an isolated pair of neutral Be and Zr atoms, lowest electronic state found, relative to the separate atoms by scalar-relativistic MP2 (remark: not checked against measurements) → interaction energy (0.35 Å apart) 995.7 eV, interaction energy (0.4 Å apart) 708.6 eV, interaction energy (0.45 Å apart) 514.1 eV, interaction energy (0.5 Å apart) 381.0 eV, interaction energy (0.6 Å apart) 222.4 eV, interaction energy (0.7 Å apart) 137.6 eV
two-atom system of uncharged Te and Ba in free space, state: lowest found, energy reference: free atoms by scalar-relativistic r²SCAN (remark: not checked against measurements) → interaction energy (0.35 Å apart) 10307.0 eV, interaction energy (0.4 Å apart) 7185.9 eV, interaction energy (0.45 Å apart) 5147.1 eV, interaction energy (0.5 Å apart) 3774.7 eV, interaction energy (0.6 Å apart) 2079.8 eV, interaction energy (0.7 Å apart) 1252.4 eV